Calculated properties

r²SCAN predicts that PdPt<sub>3</sub>Si<sub>4</sub> [P-1, no. 2] has a ΔH<sub>f</sub> of -0.7 eV atom⁻¹.
LDA gives ordered Rb<sub>2</sub>Zr<sub>0.5</sub>Ti<sub>0.5</sub>As<sub>2</sub> [I222, no. 23] (remark: doubtful: it includes the strain energy of another functional's geometry) a ΔH<sub>f</sub> of -0.6 eV atom⁻¹.
GGA-PBEsol gives As<sub>3</sub>CdCsO<sub>6</sub> [R3, no. 146] a ΔH<sub>f</sub> of -1.3 eV atom⁻¹.
MS-B86bl gives InMgPdZr [F-43m, no. 216] a ΔH<sub>f</sub> of -0.5 eV atom⁻¹.
HSE06 gives AuO<sub>3</sub>V [R-3, no. 148] a ΔH<sub>f</sub> of -1.4 eV atom⁻¹.
HSE06 predicts that CoNi2Ag3Al6 [Pm] has a ΔH<sub>f</sub> of -0.3 eV atom⁻¹.
rMS-RPBEl predicts that Hg2ZnO3 [Cmc21] has a ΔH<sub>f</sub> of -0.4 eV atom⁻¹.
r²SCAN predicts that Co<sub>9</sub>GaSc<sub>2</sub> [P4/mmm, no. 123] has a ΔH<sub>f</sub> of -0.1 eV atom⁻¹.
GGA-PBEsol gives ordered Ba<sub>0.5</sub>Ca<sub>0.5</sub>CoO<sub>4</sub> [C2, no. 5] a ΔH<sub>f</sub> of -1.5 eV atom⁻¹.
OFR2 predicts that α-Ta2C [P-3m1] has a ΔH<sub>f</sub> of -0.7 eV atom⁻¹. When Ta2C (P-3m1) is measured, the formation enthalpy is -210 kJ/mol, or -0.72 eV/atom (298.15 K).
SevenNet-l3i5 (machine-learned potential) gives VCrC [P-31m] a ΔH<sub>f</sub> of -0.3 eV atom⁻¹.
SevenNet-l3i5 (machine-learned potential) gives CuV<sub>5</sub> [P4/mmm, no. 123] a ΔH<sub>f</sub> of 0.0 eV atom⁻¹.
r²SCAN gives As<sub>3</sub>Cd<sub>3</sub>Pb<sub>2</sub>Sb<sub>3</sub>Sn [Cm, no. 8] a ΔH<sub>f</sub> of -0.1 eV atom⁻¹.
SOGGA predicts that Cu<sub>2</sub>PtSc<sub>2</sub> [I4/mmm, no. 139] (remark: doubtful: it includes the strain energy of another functional's geometry) has a ΔH<sub>f</sub> of -0.6 eV atom⁻¹.
SevenNet-l3i5 (machine-learned potential) gives Co<sub>2</sub>WZn [P4/mmm, no. 123] (remark: doubtful: it relaxed to a cell whose proportions differ from the given one's by over 8%) a ΔH<sub>f</sub> of 0.0 eV atom⁻¹.
r²SCAN predicts that LaScO<sub>3</sub> (lanthanum scandium oxide) [P3m1, no. 156] has a ΔH<sub>f</sub> of -3.7 eV atom⁻¹.
MACE-MPA-0 (machine-learned potential) predicts that AuPdSb<sub>2</sub> [P-3m1, no. 164] has a ΔH<sub>f</sub> of -0.3 eV atom⁻¹.
GGA-PBEsol gives B<sub>2</sub>Fe<sub>5</sub>Pd [Immm, no. 71] a ΔH<sub>f</sub> of -0.1 eV atom⁻¹.
GGA-PBEsol predicts that Mn2Fe5Co [P3m1] has a ΔH<sub>f</sub> of 0.0 eV atom⁻¹.
rev-vdW-DF2 gives Ca<sub>2</sub>I<sub>6</sub>Mn [P-31m, no. 162] a ΔH<sub>f</sub> of -1.5 eV atom⁻¹.
LDA predicts that C<sub>7</sub>H<sub>5</sub>Br<sub>2</sub>NO<sub>2</sub> [P-1, no. 2] (remark: doubtful: it includes the strain energy of another functional's geometry) has a ΔH<sub>f</sub> of -0.3 eV atom⁻¹.
RPA@r2SCAN gives CuGa2AlO5 [P3m1] a ΔH<sub>f</sub> of -1.9 eV atom⁻¹.
GGA-PBEsol gives GeO<sub>2</sub>S<sub>2</sub>Sr<sub>2</sub> [C2/m, no. 12] a ΔH<sub>f</sub> of -1.9 eV atom⁻¹.
rev-vdW-DF2 gives Al<sub>2</sub>Au<sub>2</sub>Li<sub>2</sub>Sr [R-3m, no. 166] a ΔH<sub>f</sub> of -0.5 eV atom⁻¹.
SCAN predicts that AlCuGaNi [F-43m, no. 216] has a ΔH<sub>f</sub> of -0.4 eV atom⁻¹.
r²SCAN predicts that AsCu<sub>3</sub>S<sub>3</sub>Se [Ama2, no. 40] has a ΔH<sub>f</sub> of -0.3 eV atom⁻¹.
SevenNet-0 (machine-learned potential) gives ilmenite-type magnesium metastannate a ΔH<sub>f</sub> of -2.1 eV atom⁻¹.
r²SCAN predicts that AlGa<sub>2</sub>N<sub>2</sub>Sb [P3m1, no. 156] has a ΔH<sub>f</sub> of -0.5 eV atom⁻¹.
GGA-PBEsol predicts that Ti3MoSi4C8 [R3m] has a ΔH<sub>f</sub> of 0.0 eV atom⁻¹.
r²SCAN predicts that BiScO<sub>3</sub> (bismuth scandium oxide) [R3m, no. 160] has a ΔH<sub>f</sub> of -2.5 eV atom⁻¹.
HSE06 predicts that AgInSSe<sub>2</sub>Sr [Cmcm, no. 63] (remark: doubtful: it includes the strain energy of another functional's geometry) has a ΔH<sub>f</sub> of -1.0 eV atom⁻¹.
GGA-PBEsol gives Mn<sub>2</sub>Na<sub>3</sub>O<sub>6</sub>Sb [C2/m, no. 12] a ΔH<sub>f</sub> of -1.6 eV atom⁻¹.